Computed values

Compound, Symmetry, Functional, Result
AlRuW, "Cmcm, #63", DFT-r2SCAN, average interband contribution to Im(ε) in the 800–2500 nm range 23
CoMg2K3F9, "P-3m1, #164", r2SCAN+U, formation energy -3.29 eV/atom